Calculated properties

OH-terminated α-cristobalite SiO2(101) with 4.9 OH nm⁻² as single silanols, reaction O-SiHMe2* + NH3 → O-SiMe2(NH2)* + H2 (co-reactant's ligand exchange; following O-H* + SiH2Me2 → O-SiHMe2* + H2; the grafted Si is bonded to one O of the surface), lateral cell size 1.63 nm² by transition-state theory on HSE06-D3(BJ)//r2SCAN+rVV10 with a ωB97M-V cluster correction (remark: r2SCAN+rVV10 missed its lab check on barriers) => log10 of the rate of crossing the barrier in s⁻¹ (from the gas at 1 Torr, per free site, 100 °C) -10.9, log10 of the rate of crossing the barrier in s⁻¹ (from the gas at 1 Torr, per free site, 200 °C) -8.5, log10 of the rate of crossing the barrier in s⁻¹ (from the gas at 1 Torr, per free site, 300 °C) -7.0, log10 of the rate of crossing the barrier in s⁻¹ (from the gas at 1 Torr, per free site, 400 °C) -5.9, log10 of the rate constant of crossing the barrier in s⁻¹ (from the adsorbed state, 100 °C) -9.0, log10 of the rate constant of crossing the barrier in s⁻¹ (from the adsorbed state, 200 °C) -4.8
H/Ge(100)-(2×1) with H-Ge-Ge-H dimers, etch step (*Ge)2(*GeH)GeBr + HCl(g) → (*Ge)2GeBrCl + *GeH2 (HCl breaking the Ge-Ge dimer bond), 1.28 nm² slab model by transition-state theory on HSE06-D3(BJ)//r2SCAN+rVV10 (remark: r2SCAN+rVV10 missed its lab check on barriers; a lower path may exist) => log10 of the rate of crossing the barrier in s⁻¹ (from the gas at 1 Torr, per free site, 25 °C) -18.9, log10 of the rate of crossing the barrier in s⁻¹ (from the gas at 1 Torr, per free site, 250 °C) -9.4, log10 of the rate of crossing the barrier in s⁻¹ (from the gas at 1 Torr, per free site, 600 °C) -4.3, log10 of the rate constant of crossing the barrier in s⁻¹ (from the adsorbed state, 25 °C) -13.9, log10 of the rate constant of crossing the barrier in s⁻¹ (from the adsorbed state, 250 °C) -2.7, log10 of the rate constant of crossing the barrier in s⁻¹ (from the adsorbed state, 600 °C) 3.3
β-Si3N4(0001) with 6.0 × 10¹⁴ OH/cm² and 6.0 × 10¹⁴ NH/cm², etch step (*N)SiF3 + HF(g) → *NH + SiF4(g) (HF breaking the last Si-N back bond, with a neighbouring group of the surface as the proton's relay; once the site has reacted with 2 HF), 1.50 nm² slab model by transition-state theory on HSE06-D3(BJ)//r2SCAN+rVV10 with a CCSD(T) cluster correction (remark: r2SCAN+rVV10 missed its lab check on barriers; a lower path may exist; the surface is metastable, as it has a lower form) => log10 of the rate of crossing the barrier in s⁻¹ (from the gas at 1 Torr, per free site, 25 °C) -27.0, log10 of the rate of crossing the barrier in s⁻¹ (from the gas at 1 Torr, per free site, 250 °C) -14.5, log10 of the rate of crossing the barrier in s⁻¹ (from the gas at 1 Torr, per free site, 600 °C) -7.9, log10 of the rate constant of crossing the barrier in s⁻¹ (from the adsorbed state, 25 °C) -25.1, log10 of the rate constant of crossing the barrier in s⁻¹ (from the adsorbed state, 250 °C) -9.1, log10 of the rate constant of crossing the barrier in s⁻¹ (from the adsorbed state, 600 °C) -0.7
otherwise H-covered Si(001)-2×1, reaction SiCl4(g) → SiCl3* + Cl* (dissociative adsorption) at neighbouring atoms of two dimers in one row (bare Si and bare Si), 2.36 nm² cell by transition-state theory on RPBE//r2SCAN+rVV10 (remark: r2SCAN+rVV10 missed its lab check on barriers) => log10 of the rate of crossing the barrier in s⁻¹ (from the gas at 1 Torr, per free site, 400 °C) -4.6, log10 of the rate of crossing the barrier in s⁻¹ (from the gas at 1 Torr, per free site, 600 °C) -3.0, log10 of the rate of crossing the barrier in s⁻¹ (from the gas at 1 Torr, per free site, 800 °C) -1.9, log10 of the rate of crossing the barrier in s⁻¹ (from the gas at 1 Torr, per free site, 1000 °C) -1.2